According to MS2, a sheet of TaS2 (-1.5% biaxial strain in its plane) has a D(E) averaged from about 0.2 eV below to about 0.2 eV above EF of 0.722 states/eV per atom, an E(ε) − E(0) of 7.871 meV atom⁻¹ and an average in-plane stress (tensile positive) of -2.657 N/m.